Computed values

r²SCAN run on monoclinic Lu2Ge2O7 (lutetium digermanate) (C2/m) finished: ρ = 6.76 g/cm3, energy relative to competing phases = 28 meV atom⁻¹, atomisation energy per atom = 6.11 eV per atom
PBE0 run on hexagonal LaSrCsF6 (P-6) finished: magnetic moment per atom = 0.00 μ_B/atom
r2SCAN+U run on monoclinic VZrO4 (C2/c) finished: heat of formation = -3.15 eV per atom
PBEsol run on monoclinic ZrSc2Te4 (C2/m) finished: electrical resistivity due to phonon scattering at 300 K along the least resistive direction = 53.93 uOhm cm, maximum-to-minimum directional resistivity ratio = 1.27, phonon-limited electrical resistivity at 77 K from the Ziman formula = 10.89 uOhm cm, temperature coefficient of the phonon-limited resistivity at 300 K = 0.355 % per K, electron momentum relaxation time at 300 K (Drude model) = 21.1 fs, PBEsol plasma energy = 1.96 eV
r²SCAN run on (201)-oriented melilite-type distrontium magnesium disilicate surface finished: surface energy = 1.21 J/m2
Boltzmann equation in r2SCAN+U run on monoclinic MnCuAg2O4 (P2/m) (remark: without scattering by spins) finished: κ_L,max/κ_L,min at 300 K from the r²SCAN+U phonon BTE = 3.14, lattice thermal conductivity along the least conductive direction at 300 K (BTE, r2SCAN+U) = 6.10 W m⁻¹ K⁻¹, r2SCAN+U direction-averaged lattice thermal conductivity κ_L at 300 K = 13.24 W m⁻¹ K⁻¹
r²SCAN run on hexagonal In6Ni4Ca (P-6m2), spin-orbit: if heavy finished: α²F-weighted log-average phonon energy from r2SCAN, including any correction for SOC = 13.1 meV, electron–phonon coupling constant times mean square phonon energy (r2SCAN, including any spin–orbit correction) = 50 meV²
Boltzmann equation in r2SCAN+U run on monoclinic Cu2Ca4O7 (P2_1/c) finished: average phonon linewidth-to-frequency ratio at 300 K from the Boltzmann transport equation with r2SCAN+U = 12.92 %
r²SCAN run on Dy3GaTe2 (Immm) finished: ρ = 8.01 g/cm3, energy relative to competing phases = 18 meV atom⁻¹, D(E_F) = 0.26 per eV per atom
r2SCAN+rVV10 run on orthorhombic ordered Mg0.75Zn0.25Se (Pmn2_1) finished: shear modulus = 19 GPa, Young's modulus (Y) = 50 GPa
r²SCAN run on RuSn (P213), (110) surface finished: work function φ = 4.78 eV
r2SCAN+rVV10 run on La3SnO (Pm-3m), (110) surface finished: surface energy = 1.13 J/m2
r2SCAN, quasi-harmonic to first order run on chalcopyrite magnesium germanium diphosphide finished: axial thermal expansivity (1/c)(dc/dT) at 300 K from the r2SCAN meta-GGA = 0.3 ppm/K
r²SCAN run on rhombohedral ScRbO2 (R-3m) finished: heat of formation = -2.93 eV per atom
PBEsol run on hexagonal ZnCaSi (P6_3/mmc) finished: ρ(300 K) for 8 nm × 8 nm wire = 126.1 uOhm cm
r²SCAN run on orthorhombic Pd5Sc3 (Cmmm) finished: B_0 = 132 GPa
r²SCAN run on (0001)-oriented rhombohedral Rh3Ca2Ge surface (R-3m) finished: surface energy = 1.30 J/m2
r2SCAN+rVV10 run on Ca3ZnO4 (P4/mmm) finished: calculated Kane energy at the minimum direct band gap = 4.78 eV
r2SCAN+rVV10 run on Hf6C5 (C2/m) finished: heat of formation = -1.07 eV per atom
r²SCAN run on LaPdSiH (P4/nmm) finished: cell volume per atom = 17.3 A^3/atom
r2SCAN, with independent particles run on orthorhombic Ag2RuSc3 (Cmmm) finished: extinction coefficient κ of the film at a wavelength of 248 nm = 2.25, real part of the film's complex refractive index at 248 nm = 1.66
r²SCAN run on trigonal Mg3Se2S (P-3m1) finished: electronic part of the relative permittivity at the r²SCAN level = 5.47
r2SCAN+rVV10 run on monoclinic GaLaTe2 (P2_1/m) finished: LTC in the direction of easiest heat flow at 300 K from the phonon Boltzmann equation at the r2SCAN level = 1.08 W m⁻¹ K⁻¹
HSE06 run on monoclinic SnHfSi4O12 (C2/c) finished: calculated smallest direct gap = 5.44 eV
r²SCAN run on YInS3 (P21/m) finished: heat of formation = -1.53 eV per atom
G₀W₀@r2SCAN run on monoclinic Nb2SbS2 (P2_1/m) finished: τ_e at 2 eV (G₀W₀) = 5.4 fs, electron IMFP at 2 eV (G0W0) = 1.4 nm, electron IMFP at 5 eV (G0W0) = 0.5 nm, G0W0 hole lifetime at 2 eV = 5.2 fs, inelastic scattering length of holes at 2 eV in the G0W0 approximation = 1.4 nm
r²SCAN run on Zr3Ge (P42/n) finished: ρ = 6.81 g/cm3, energy relative to competing phases = 8 meV atom⁻¹, atomisation energy per atom = 5.83 eV per atom, D(E_F) = 0.99 per eV per atom
r2SCAN+rVV10 run on HgGa4P4Se (R3m) finished: shear modulus = 44 GPa, Young's modulus (Y) = 111 GPa
r2SCAN's bands fitted to HSE06's (with spin-orbit coupling) run on orthorhombic ordered Hg0.25Zn0.75Se (Pmn2_1) finished: band gap used in the calculation (HSE06 with spin-orbit coupling) = 1.59 eV
HSE06 run on orthorhombic CdMg2Te3 (Imm2) finished: calculated smallest direct gap = 2.69 eV
r2SCAN+rVV10 run on Sc7P3 (P63mc) finished: heat of formation = -1.08 eV per atom
r²SCAN run on rhombohedral Ti3Tm5N8 (R-3m) (remark: 4f moments left out) finished: magnetic moment per atom = 0.00 μ_B/atom